DFT results

optB88-vdW gives Ni₂PdPt₂Ru (I-4m2, #119) a net magnetic moment μ of 0.07 μB/atom.
HSE06 predicts that a neutral Pt vacancy in Zr2FePtSb2 (I-42d) (24-atom cell) has a theoretical widest gap in the density of states around EF of 0.992 eV and a theoretical HOMO-LUMO energy gap ΔEHL of 0.992 eV.
HSE06+D3(BJ) predicts that HfTi4S10 (P-3m1) has a theoretical widest gap in the density of states around EF of 0.822 eV and a theoretical HOMO-LUMO energy gap ΔEHL of 0.822 eV.
HSE06 predicts that Ti6CN5 (P-3m1) has a mean density of states in a window of roughly ±0.4 eV centred on EF of 0.294 states/eV per atom.
MACE-MPA-0 (machine-learned potential) predicts that a Pd-on-Co substitution (11-fold site) in As₄CaCo₆ (P-6m2, #187) (sublattice concentration 1/18) has an energy of substitution of 0.12 eV.
r2SCAN predicts that neutral C on the N site (site 2 of 4) in C₄N₄Nb₅Zr₃ (P1, #1) (32-atom simulation cell) has a mean density of states in a window of roughly ±0.4 eV centred on EF of 0.321 states/eV per atom.
PET-OMat-S (machine-learned potential) predicts that AlC₂V₄Zn (P-6m2, #187) has an elastic stiffness c44 of 113.7 GPa, a Poisson's ratio (Hill) of 0.220, a longitudinal sound velocity vl (polycrystalline) of 7.325 km s⁻¹, a transverse sound velocity vt of the polycrystalline aggregate of 4.389 km s⁻¹ and an elastic Debye temperature θD of 631.1 K.
HISS predicts that the (110) surface of BaGeP2 (I-42d) (15.2 Å film) has a theoretical lowest direct band-gap energy E_dir of 2.189 eV.
r2SCAN+SOC predicts that Nb₂Si₂W(100) surface (P4/mbm, #127) (9.8 Å slab) has a mean density of states in a window of roughly ±0.2 eV centred on EF of 0.508 states/eV per atom.
r2SCAN predicts that Mg₅Ni(101) surface (P4/mmm, #123) (9.0 Å slab) has an average nearest-neighbor distance of 2.738 Å, a geometric slab thickness excluding atomic radii of 9.079 Å and a minimum interatomic distance of 2.456 Å.
r2SCAN+SOC gives a Mg-on-Ag substitution in AgCu₆Ir (P4/mmm, #123) (sublattice concentration 1/4) an energy of substitution of -0.48 eV.
r2SCAN gives a neutral vacant Ga site (site 2 of 2) in BaGa₂Se₆Si (P1, #1) (30-atom simulation cell) an average nearest-neighbor outward relaxation at the defect site of -0.306 Å and a greatest distance moved by any host atom of 1.215 Å.
PBEsol gives Ag₄AuIn(100) surface (C2/m, #12) (8.7 Å slab) a theoretical energy gap of 0.00 eV.
r2SCAN gives Fe₃GaNi₄ (Fmmm, #69) a net magnetic moment μ of 1.39 μB/atom.
EAM (force field) predicts that Ag₆Au₇ (R-3m, #166) (remark: without LO-TO splitting) has a maximum zone-center phonon frequency (no LO-TO splitting) of 180 cm^-1.
r2SCAN+D3(BJ)-ATM+SOC predicts that GeV₅ (Cmmm, #65) has a mean density of states in a window of roughly ±0.2 eV centred on EF of 0.820 states/eV per atom.
AM05 gives a neutral vacant Sb site in Ca₂MnO₆Sb (C2/m, #12) (40-atom supercell, elemental reference states) (remark: not the ground state; doubtful: it includes the strain energy of another functional's geometry) a defect formation enthalpy ΔHf of 2.60 eV.
PBEsol gives Ni₃Ta(10-10) surface (P6₃/mmc, #194) (8.8 Å slab) a mean density of states in a window of roughly ±0.2 eV centred on EF of 0.485 states/eV per atom.
SevenNet-0 (machine-learned potential) gives a F-on-O substitution in O₂SrZn (P3₁21, #152) (sublattice concentration 1/18) an energy of substitution of -0.61 eV.
PBEsol predicts that FOV(001) surface (P4₁2₁2, #92) (4.6 Å slab) has a net magnetic moment μ of 0.67 μB/atom.
HSE06 gives a Zr-on-Y substitution in Au₄YZn₃ (R-3m, #166) (sublattice concentration 1/4) a mean density of states in a window of roughly ±0.4 eV centred on EF of 0.324 states/eV per atom.
PBEsol gives CaGa₂N₄Si (I-42m, #121) a bulk modulus K of 152 GPa.
HSE06 gives Al₃Cu₂PtZr₃(10-10) surface (P-62m, #189) (22.7 Å slab) a workfunction of 3.23 eV.
HSE12s gives the (101) surface of Rh5Zn (P4/mmm) (10.5 Å film) a workfunction of 4.60 eV.